{"compound": "NbRe2S4Se2", "space_group": "P3m1", "method": "PET-OMat-S (machine-learned potential)", "remark": "doubtful: it includes the strain energy of another functional's geometry", "formation energy per atom [eV/atom]": -0.4}